Within optB86b-vdW on r2SCAN geometries, In on C's site in W2C [P-31m] (the lowest of the inequivalent sites, rich limits set by the pure elements or spontaneous vacancies, ignoring other compounds) (remark: not checked against measurements) is found to have a solution energy (W-rich, In from bulk In) of 7.18 eV and a solution energy (C-rich, In from bulk In) of 7.34 eV.
Within PW6B95-D3(BJ)//ωB97X-D3(BJ), the prereactive complex in the gas-phase abstraction reaction of Ta(CH3)3Cl2 with CH3 forming Ta(CH2)(CH3)2Cl2 and CH4 (spin multiplicity 2) (remark: not checked against measurements) is found to have an enthalpy at 298 K relative to the separated reactants of -3.4 kJ/mol.
Within HSE06 ΔSCF on r2SCAN geometries, an In atom (neighbours O at 2.00, 2.03, 2.04 and 2.16 Å; nearest metal Ga at 3.07 Å; 2.23 Å from the defect) at an O vacancy (charge +2; the missing O was bonded to 4 In; nearest metals In at 2.2 Å, In at 2.5 Å, In at 2.6 Å, In at 2.7 Å and In at 3.1 Å) in amorphous In-Ga-Zn oxide (In:Ga:Zn = 3:1:1) (remark: not checked against measurements; a learned potential made the glass; without the cell's charged background, about 0.2 eV higher per unit of positive charge) is found to have a core-level In 3d binding-energy shift (relative to its element's mean in the defect-free film) of 0.72 eV.
A Ga atom (bonded to 4 O; 3.50 Å from the defect) at interstitial H (charge -1; as H on metal; nearest metals Ga at 1.7 Å, In at 1.9 Å, Ga at 3.1 Å, Ga at 3.2 Å and In at 3.2 Å) in amorphous In-Ga mixed oxide with a molar In-to-Ga ratio of 1:2 was studied in DFT (r2SCAN) (remark: not checked against measurements; a learned potential made the glass; usually not the lowest form at this charge; includes a lasting rearrangement of the glass; without the cell's charged background, about 0.2 eV higher per unit of positive charge; with the core hole its sign may differ), where its initial-state Ga 1s binding-energy shift (relative to its element's mean in the defect-free film) equals 0.13 eV and its initial-state Ga 1s binding-energy shift (relative to the same atom without the defect) equals 0.03 eV.
Within optB88-vdW//rev-vdW-DF2, the elementary step Si3H8* → SiH3SiHSiH3* + H* on NiSi(111) (Ni/Si termination, CO precoverage 8.6 nm⁻²) (supercell area of 1.16 nm²) (remark: the same calculation in rev-vdW-DF2 missed its lab check on clean surfaces' barriers; the barrier may be too high, as the path starts above the reactants' lowest state; the surface itself rearranges; the layer rearranges into a higher form than its reference, and a lower one may exist) is found to have an energy of the transition state relative to the gas-phase reactant of 1.22 eV.
The zirconium-tungsten pair (Zr_Hf–W_Hf) in baddeleyite-type HfO2 (charge 0, spin 1, about C1 symmetry, nucleus: Zr with 7 O at 2.04 to 2.27 Å, part of the defect, 3.91 Å from the atom with the most spin) was studied in hybrid DFT (HSE06) (remark: hardly checked against measurements for such a metal; the isotropic part lacks core polarization), where its axial ⁹¹Zr hyperfine coupling b (A∥ = a + 2b) equals 0.29 MHz.
Within rev-vdW-DF2, outward diffusion of O at the Pd(111) surface (the most weakly bound atom of an adsorbed layer of 15.1 O atoms/nm² (9 per cell), with the others left on the surface, from its most stable site up to 2.15 Å deep to that on the surface) (remark: not checked against measurements; a host atom moved far off its site; metastable, as a structure with a displaced host atom lies over 1 eV lower; the highest saddle may be that of a move along the surface; the saddle leads to a state with a displaced host atom; not the effective barrier, as the route passes a lower minimum that would trap the atom) is found to have an energy of the saddle point relative to the starting site (without zero-point energy) of 1.50 eV.
interstitial O in a-InGaZnO4 at a reduced density of 5.24 g/cm³ (averaged over sites) was studied in r2SCAN + transition-state theory (remark: a learned potential made the glass; not checked against measurements; it may sooner change its charge at most sites; a lower hop is often missed), where its log10 of the lowest-barrier hop's rate per second (charge 0, the O-O bond passes to another pair of O, at 100 °C) equals -0.8, its log10 of the lowest-barrier hop's rate per second (charge 0, the O-O bond passes to another pair of O, at 250 °C) equals 3.2 and its log10 of the lowest-barrier hop's rate per second (charge 0, the O-O bond passes to another pair of O, at 400 °C) equals 5.4.
the SiHCl3 + bare wurtzite ZnO(10-10) system (adsorbed as the whole molecule, 0.75 per square nanometre) was studied in rev-vdW-DF2//r2SCAN+rVV10 (remark: not checked against measurements; at best metastable, as a reacted form is lower in r2SCAN+rVV10), where its adsorption energy (negative if bound) equals -1.69 eV.
Within r2SCAN+rVV10, rhenium on the aluminum site in Al4AsSb3 [P-43m] (chemically ordered alloy) (remark: this charge state isn't settled) is found to have a distance from the Re atom to its nearest neighbour, As (charge +1) of 2.44 Å and a displacement of the Re atom from the lattice site (charge +1) of 0.09 Å.
The etch step (*Ge)2GeBr2 + H2O(g) → (*Ge)GeBr2(OH) + *GeH (H2O breaking the Ge-Ge back bond; once the site has reacted with 1 Br2) on Ge(100)(2×1) with two Br atoms per dimer (one on each Ge) (cell area 1.28 nm²) was studied in rev-vdW-DF2//r2SCAN+rVV10 (remark: r2SCAN+rVV10 missed its lab check on barriers; a higher saddle may lie on the way; includes the strain of a crowded layer; one ligand starts as a bridge to another atom; other bonds change too; the saddle covers only a later part of the step; the saddle covers only part of the step), where its reverse barrier equals 0.64 eV.
Within optB86b-vdW, antiparallel bilayer PtS2 sliding from AbC AcB to AbC BaC stacking (compressed along the stacking direction at 1 GPa, stacking written bottom first, anions in caps) (remark: not checked against measurements) is found to have a peak interlayer shear stress of 770 MPa.